Simulation summary

## a-InGaZnO4 (cooling rate 270 K/ps), Ga atom (bonded to 4 O at 1.80 to 1.89 Å) (the lower in coupling of 2 such), non-defective cell, melt-quench realization 5
HSE06 on r2SCAN geometries results
remark: such values missed their lab check; a learned potential made the glass
C_Q(⁷¹Ga): 16.6 MHz

## amorphous oxide of In and Ga in the atomic ratio 3:1, Ga atom (bonded to 4 O; to 5 O without the defect; 2.16 Å from the defect) at an O vacancy (charge +2; the missing O was bonded to 4 In and 1 Ga; nearest metals Ga at 2.2 Å, In at 2.2 Å, In at 2.4 Å, In at 2.5 Å and In at 2.6 Å)
LAK on r2SCAN geometries results
remark: such values missed their lab check; a learned potential made the glass; includes a lasting rearrangement of the glass
C_Q(⁷¹Ga): 25.4 MHz

## a-InGaZnO (In:Ga:Zn = 1:1:2), Ga atom (bonded to 4 O at 1.81 to 1.90 Å), non-defective cell, melt-quench realization 3
r2SCAN with semicore states results
remark: such values missed their lab check; a learned potential made the glass
C_Q(⁷¹Ga): 33.3 MHz

## a-InGaZnO (In:Ga:Zn = 2:1:1), Ga atom (bonded to 5 O at 1.90 to 2.02 Å), non-defective cell, melt-quench realization 4
r2SCAN with semicore states results
remark: such values missed their lab check; a learned potential made the glass
C_Q(⁷¹Ga): 12.2 MHz